Computed values

Q: What does r2SCAN+rVV10 give for the ligand transfer F* + Si(CH3)3(NMe2) → NMe2* + SiF(CH3)3, which hands NMe2 to a top Hf atom (originally bonded to 6 F) on HfF4(100) (1.52 nm² cell)?
A: The length of the new N-Hf bond in the product is 1.98 Å.